Simulation summary

As2RhSc6 (P-62m, no. 189) was studied in TM, where its DOS near EF (about ±0.2 eV) equals 1.342 states/eV per atom. BeHg2Te3 (Cmc21, no. 36) was studied in r²SCAN+rVV10, where its calculated minimum direct band gap equals 0.776 eV. Within optB86b-vdW, Cl_Te (site 2 of 2) in MoSe4Ta2Te2 (P3m1, no. 156) (substituted fraction x = 1/8) (remark: doubtful: it includes the strain energy of another functional's geometry) is found to have a ΔE_sub of -0.73 eV. Cu_Sn× in a sheet of Br6Cu2Sn (pure-element reservoirs, 36-atom supercell) was studied in HSE06 hybrid DFT (remark: doubtful: it includes the strain energy of another functional's geometry), where its formation energy equals 3.34 eV. Va_Ag× (site 1 of 7) in Ag14AuBi (Amm2, no. 38) (32-atom host supercell) was studied in HSE06 hybrid DFT, where its DOS near EF (about ±0.4 eV) equals 0.260 states/eV per atom. A vanadium-for-Mo substitution in CMo2Si (P-6m2, no. 187) (substituted fraction x = 1/18) was studied in r2SCAN meta-GGA, where its lattice parameter a equals 2.969 Å, its lattice parameter c equals 6.507 Å, its average bond length at the dopant site (3 nearest neighbors) equals 2.134 Å and its volumetric strain based on volume per atom equals -0.508 %. Co_Pd (10-fold site) in P2Pd7Sc (I4/mmm, no. 139) (substituted fraction x = 1/35) was studied in HSE06 hybrid DFT, where its DOS near EF (about ±0.4 eV) equals 0.278 states/eV per atom. RhPt2Sn4 (C2/m) was studied in HISS, where its atomic volume equals 20.4 Å³ per atom. NbO4V (I41/a, no. 88) was studied in r²SCAN+D3(BJ)-ATM, where its maximum atom-resolved spin moment equals 1.591 μ_B. AsCdPSr2 (110) (Cmc21, no. 36) (12.6 Å slab) was studied in DFT (PBEsol), where its CBM depth below vacuum equals 2.23 eV. Within DFT (PBEsol), a neutral Si vacancy in Ba2SiS4 (P21/m) (28-atom cell, from the pure elements) is found to have a formation energy of 4.50 eV. Within SevenNet-l3i5 (machine-learned potential), Va_Ag× in Ag2F8RhSr (P2/m, no. 10) (pure-element reservoirs, 36-atom supercell) (remark: doubtful: it relaxed to a cell whose proportions differ from the given one's by over 8%) is found to have a formation energy of 1.26 eV. L12 Pd3V was studied in DFT-LDA (remark: not the ground state), where its DOS near EF (about ±0.4 eV) equals 1.024 states/eV per atom, its spin polarization near the Fermi level equals 71.54 % and its maximum atom-resolved spin moment equals 1.172 μ_B. Va_Al× in Al4SrY (F-43m, no. 216) (24-atom host supercell) was studied in DFT (PBEsol), where its DOS near EF (about ±0.4 eV) equals 0.568 states/eV per atom. Sb_Te (site 1 of 2) in ordered ZnS0.25Te0.75 (Amm2, no. 38) (substituted fraction x = 1/12) was studied in DFT-LDA (remark: doubtful: it includes the strain energy of another functional's geometry), where its ΔE_sub equals 1.35 eV. Within HISS, Y_Sc in GeScSe (P4/nmm, no. 129) (12.5% Y-doped) (remark: doubtful) is found to have a DOS near EF (about ±0.4 eV) of 0.206 states/eV per atom.